In3AlP3As (Amm2) | revTPSS (remark: doubtful: it includes the strain energy of another functional's geometry) | ΔHf: -0.24 eV per atom
hexagonal YNiCu (#187) | LDA | ΔHf: -0.31 eV per atom
CaAuAl4Ge2 (R-3m) | optB88-vdW (remark: doubtful: it includes the strain energy of another functional's geometry) | ΔHf: -0.49 eV per atom
L10 PtPd | PBEsol | ΔHf: -0.03 eV per atom
MgCd4S5 (I-4) | r2SCAN | ΔHf: -0.99 eV per atom
orthorhombic MgHg2O3 (#25) | SevenNet-l3i5 (machine-learned potential) | ΔHf: -0.96 eV per atom
AlB3N3P (R3m) | PET-OMat-S (machine-learned potential) | ΔHf: -0.66 eV per atom
Mg2Hg4STe5 (P3m1) | AM05 (remark: doubtful: it includes the strain energy of another functional's geometry) | ΔHf: -0.37 eV per atom
cubic Cs3TeO4F (#215) | r2SCAN | ΔHf: -1.82 eV per atom
tetragonal Hf4PtPd (#123) | r²SCAN+SOC | ΔHf: -0.65 eV per atom
Li2HgSiTe4 (I-42m) | r2SCAN | ΔHf: -0.54 eV per atom
tetragonal LaLuZrGa2 (#119) | r²SCAN-L | ΔHf: -0.45 eV per atom